Computed values

A surface N atom (bonded to 2 H and Si, and to Si of the adsorbate; donating an H bond to N; level with the adsorbate-free surface's top heavy atom) beside intact adsorbed SiH2 on β-Si3N4(0001) with 6.0 NH2 and 6.0 NH per nm² (coverage 0.67 per nm²) was studied in r²SCAN+rVV10, where its shortest bond length N-H equals 1.02 Å, its longest bond length N-H equals 1.03 Å, its bond length N-Si equals 1.80 Å, its bond length N-Si (to the adsorbate) equals 1.97 Å and its hydrogen-bond length from H to its acceptor (donated to N) equals 1.97 Å. A surface N atom (bonded to 2 H and Al, and to Al of the adsorbate; donating an H bond to N; level with the adsorbate-free surface's top heavy atom) beside the adsorbed product of the step N-H* + N-AlMe2* → (N)2AlMe* + CH4 (earlier: AlMe3 monomer binds at N-H and loses Me as CH4) on AlN(10-10) with one NH2 on each surface Al atom and one H on each surface N atom (adsorbate coverage of 1.08 per nm²) was studied in r²SCAN+rVV10 (remark: the product may have lower forms), where its shortest bond length N-H equals 1.02 Å, its longest bond length N-H equals 1.03 Å, its bond length N-Al equals 1.90 Å, its bond length N-Al (to the adsorbate) equals 1.91 Å and its hydrogen-bond length from H to its acceptor (donated to N) equals 1.93 Å.